Computed values

the nitrogen vacancy with added fluorine near the interface between Si3N4 and (001) silicon (0.3 angstroms inside the Si3N4 (amorphous) from interface 1) was studied in r2SCAN (remark: one site in one model; the defect moves or rebonds away from this site; includes a wider rearrangement of the stack; its depth differs with its charge; not checked against measurements), where its E_bind(F) referenced to F interstitial 4.5 Å deep in a-Si3N4, E_F = (E_V + E_C)/2 of Si, positive for binding equals 3.43 eV and its E_b (>0 bound) vs. interstitial F at 4.5 Å in a-Si3N4, E_F = E_CBM(Si) equals 2.67 eV.